According to PBEsol+DMFT, tetragonal Sc2FeAl4Sn2 in I4/mmm has a calculated band gap of 0.00 eV.
At the HSE03 level, tetragonal Pu3Sn in P4mm (biaxial ε_∥ = +1.5%, (100) plane) shows a calculated band gap of 0.00 eV.
According to DFT (PBEsol), cubic VCu3 in Pm-3m has a calculated band gap of 0.00 eV.
At the HSE06@PBE level, W2Mo2SSe7 in P3m1 (+1% biaxial strain in the (0001) plane) shows a calculated band gap of 0.86 eV.
At the hybrid DFT (HSE06) level, CuNiO2 in I4122 (+2% biaxial strain in the (100) plane) shows a calculated band gap of 0.00 eV. When CuNiO2 (phase not stated) is measured, the band gap is 2.4 eV (sol-gel film on p-Si).
At the DFT (LDA) level, Cu4ZrSnTe6 in Cm shows a calculated band gap of 0.00 eV.
At the rVV10 level, Pb4H6Cl10Si4 in P-1 shows a calculated band gap of 1.87 eV.
According to LAK, YNi2Pb in P63/mmc has a calculated band gap of 0.00 eV.